First-principles data

BeCdSeTe (Pmm2), +1% biaxial strain in the (100) plane
functional: PBEsol
lowest optical-branch frequency at the BZ center (negative for an imaginary mode): 64.86 cm^-1

Zr-Co-Ni-Ir compound Zr2Co2NiIr (C2/m)
functional: HSE06
lowest optical-branch frequency at the BZ center (negative for an imaginary mode): 41.20 cm^-1

MgNi2Sb (Fm-3m)
functional: PBEsol
lowest optical-branch frequency at the BZ center (negative for an imaginary mode): 107.0 cm^-1

CdZn4S3Se2 (R3m)
functional: PBEsol
lowest optical-branch frequency at the BZ center (negative for an imaginary mode): 35.78 cm^-1